| compound | symmetry | system | method | remark | E_surf [J m-2] |
|---|---|---|---|---|---|
| (0001) FeRu3 surface | P63/mmc | 10.4-Å-thick slab | DFT (LDA) | doubtful: it includes the strain energy of another functional's geometry | 3.25 |